Simulation summary

Formula & Symmetry & System & Theory & Remark & Result \\
\hline
layered perovskite K$_{2}$ZnF$_{4}$ & - & neutral Zn vacancy defect (VZn), simulation box of 35 atoms & HSE06 & - & computed maximum gap around the Fermi energy 6.524 eV; computed highest occupied to lowest unoccupied eigenvalue gap 0.000 eV; total magnetic moment per cell 2 Bohr magnetons; largest atomic spin magnetic moment 0.162 Bohr magnetons \\
monoclinic InGaTe$_{3}$(100) surface & C2 & 19.1 Å thin film & MS1 & doubtful: the cell's symmetry or starting geometry may have kept it from a lower structure & ionization potential 5.3 eV \\
orthorhombic Rh$_{5}$Si$_{3}$ & Pbam & - & HSE06 & - & ΔE$_{f}$ -1.0 eV/atom \\
TaSe2 & P-6m2 & Nb substituting for Ta (site 1 of 3), 1 in 12 & HSE06+D3(BJ) & - & DOS within ~0.4 eV of E$_{F}$ 0.556 states/eV per atom \\
orthorhombic SnGe$_{11}$ & C222 & - & LDA & - & DOS within ~0.4 eV of E$_{F}$ 0.049 states/eV per atom \\
TiIrZn2 & P21/m & - & PET-MAD-S 1.6 (machine-learned potential) & - & Voigt–Reuss–Hill shear modulus 59.23 GPa; polycrystalline Young's modulus (Hill) 155.5 GPa; ν (Hill average) 0.312; v$_{L}$ (polycrystal) 4.512 km/s; S-wave velocity of the polycrystalline material 2.357 km/s; Debye temperature from elastic wave velocities 322.4 K \\
trigonal Ta$_{2}$N & P$\bar{3}$1m & Ta-site Cr (CrTa), 1 out of 18 & r2SCAN & - & substitutional energy 1.4 eV \\
orthorhombic Ba$_{5}$SrZrO$_{8}$ & Immm & - & HSE06 & - & ΔE$_{f}$ -2.9 eV/atom \\